Compound & Space group & System & Theory & Substitution energy [eV] \\
\hline
trigonal Mo$_2$NbCN$_2$ & P3m1, No. 156 & F-on-C substitution (F$_{C}$), 1 out of 4 & PET-MAD-S 1.6 (machine-learned potential) & 0.1 \\